{"formula": "the reaction Mo(CH3)Cl2* → MoCl2* + CH3* on Mo(110)", "xc": "rev-vdW-DF2", "breaking Mo-C bond distance at the TS [angstrom]": 2.87, "ν_imag of the transition state (magnitude, slab frozen) [cm-1]": 96, "total net Bader charge of the adsorbed species in the TS geometry [e]": -1.33, "ZPE correction to Ea,fwd [eV]": -0.02}